Simulation summary

Within HSE06, Ba2H3I (11-20) [P-3m1] (slab thickness = 11.1 Å) is found to have an ionization potential of 4.18 eV.